Within r2SCAN, the V_Co–Br complex in CoAl in Pm3̄m (Br coordination: 8 Al + 6 Co) (remark: run without spin, though r2SCAN would give the crystal moments) is found to have a shortest Br-Al distance of 2.58 Å, a shortest Br-Co distance of 2.86 Å and a distance of Br from the nearest ideal Co site (a vacated one) of 0.00 Å.